Computed values

According to DFT (r2SCAN), barium manganese sulfide (BaMnS2) in Pnma has an average volume per atom of 25.4 Å^3/atom.

At the r²SCAN+rVV10 level, β-mercurous molybdate shows an average volume per atom of 17.4 Å^3/atom.

At the DFT (r2SCAN) level, Co2Ga2Se2S3 in P-3m1 shows a crystallographic density Dx of 4.61 g/cm^3, a ΔE vs. competing phases of 90 meV per atom and an E_coh per atom of 3.78 eV per atom.

At the DFT (r2SCAN) level, molybdenum ruthenium boride (MoRu2B) in Cmcm shows a formation energy of -0.22 eV per atom.

According to DFT (r2SCAN), nickel copper hydride (Ni3CuH2) in Cmmm has a largest site-resolved magnetic moment of 0.46 μ_B, a saturation magnetic polarisation Js of 0.15 T, an absolute spin polarisation at the Fermi level of 44 % and an E(lowest non-FM order) − E(FM) of 9 meV per magnetic atom.

According to hybrid DFT (HSE06), SiPN3 in Cc has a magnetic moment per atom of 0.00 μB per atom.

According to DFT (r2SCAN), ZrRh3B in Pm-3m has a formation energy of -0.80 eV per atom.

According to DFT (r2SCAN), RhBC3N3 in Imma (treated as non-magnetic) has a formation energy of 0.05 eV per atom.

According to DFT (PBE), ScVNiAl intermetallic in F-43m has an average volume per atom of 15.2 Å^3/atom.

According to r²SCAN+rVV10, TiMn4Cu2Sn intermetallic in Amm2 has a magnetic moment per atom of 1.60 μB per atom.

According to DFT (PBE), iridium copper boride (IrCuB) in Fddd has a magnetic moment per atom of 0.00 μB per atom.

According to DFT (r2SCAN), barium zirconium titanium nitride (Ba2ZrTiN4) in P4/nmm has an average volume per atom of 17.1 Å^3/atom.